First-principles data

zinc-blende boron nitride, N-site C, charge 0, spin 1/2, about C3v symmetry, nucleus: B with 4 N at 1.56 Å, 3.88 Å from the atom with the most spin, mean of 3 alike; HSE (remark: in a test radical the isotropic part was over 25% off the all-electron value); principal ¹¹B hyperfine value (smallest in size): -0.19 MHz; principal ¹¹B hyperfine value (middle in size): -0.24 MHz; principal ¹¹B hyperfine value (largest in size): 2.47 MHz; core-polarization part of the isotropic ¹¹B hyperfine coupling: -0.40 MHz